Simulation summary

monoclinic zirconium tin sulfide Zr$_{2}$SnS$_{6}$ (C2/m) was studied in HSE06+D3(BJ), where its electron band mass equals 0.53 m₀.
rhombohedral zinc zirconate (ZnZrO$_{3}$) (R3c) was studied in PBEsol, where its electron band mass equals 0.48 m₀.
Within PBEsol, rhombohedral AgBiSTe (R3m) (remark: doubtful: the gap is so narrow that the bands may be inverted) is found to have an electron band mass of 0.22 m₀.
Within GAM, monoclinic Ca$_{3}$PF$_{3}$ (P2$_{1}$/m) is found to have an electron band mass of 0.58 m₀.